We ran r2SCAN on Mn3Bi2O8F2 (C2/m, monoclinic) and found that its ΔEf is -2.0 eV per atom.
When Ti5Se4 (I4/m) is calculated with PBE, the shear modulus G is 46 GPa and the Young's modulus is 116 GPa.